First-principles data

Crystal  Space group  System  Method  Computed band gap [eV]
Y$_{4}$Hf$_{2}$ZrO$_{12}$  No. 1  -  r2SCANh  5.9
KTlO$_{2}$  No. 166  -  HSE  2.1
(010)-oriented Hf$_{2}$Se$_{3}$ surface  No. 11  7.3 Å film  HISS  0.0
Sn$_{4}$Ge$_{6}$SiC  No. 8  -  HSE  0.0
Pt$_{2}$Ni  No. 139  -  PBEsol+DMFT  0.0
Au2SiTe4  I-42m  (101) surface, 5.2 Å film  HSE  0.0
InGaF$_{6}$  No. 148  -  r2SCAN+D3(BJ)-ATM  5.6
(10$\bar{1}$0)-oriented Ca$_{3}$ZnAl$_{3}$Ge$_{2}$ surface  No. 189  6.0 Å film  GGA-PBEsol  0.0
Zn$_{3}$Al$_{2}$Te$_{6}$  No. 146  -  LDA  1.5
(10$\bar{1}$0)-oriented Ga$_{3}$As$_{2}$Sb surface  No. 157  12.3 Å film  HSE  1.5
(110)-oriented Sc$_{3}$RuPt$_{2}$ surface  No. 123  9.3 Å film  HSEsol  0.0
Ti3Fe2Pd  -  (110) film, about 8 Å thick (on the ordered crystal's own axes), with Ru for the outermost Fe  HSE  0.0